Calculated properties

compound, symmetry, system, functional, result
La2O3, R-3, -, PET-MAD-S 1.6 (machine-learned potential), "lattice thermal conductivity (κxx + κyy + κzz)/3 at room temperature 3.654 W/(m·K); lattice thermal conductivity κ⊥ (normal to c) at room temperature 4.247 W/(m·K); phonon thermal conductivity along the c-axis at room temperature 2.470 W/(m·K); mean phonon thermal conductivity κph at room temperature, excluding phonon-isotope scattering 3.655 W/(m·K)"
AlZn₃, Pm-3m, -, SevenNet-l3i5 (machine-learned potential), V/N 16 Å^3/atom
HfS₄Sn, R3m, -, rVV10, V/N 23 Å^3/atom
Mg₂PtSrZn, I4mm, -, r2SCAN+SOC, electronic density of states near the Fermi level (within about 0.2 eV) 0.446 states/eV per atom
Cu2CdSiSSe3, Cm, "+1.6% uniaxial strain along [100], other dimensions held", DFT-HSE06, average nearest-neighbor distance ⟨dNN⟩ 2.309 Å; shortest Cd nearest-neighbour distance 2.615 Å; d_max from Cd to its first coordination shell 2.698 Å
ordered Sn₀.₂Si₀.₈C, Imm2, -, r2SCAN+SOC, computed band gap 1.2 eV
BaGa₂MgZn, I-4m2, -, DFT-HSE06, lowest optical phonon frequency at Γ (imaginary shown as negative) 85.83 cm^-1
ordered Sc₂Hf₀.₅Ti₀.₅Ir₃, C2/m, "+1% (100) biaxial strain, out-of-plane dimension fixed", DFT-PBEsol, computed band gap 0.0 eV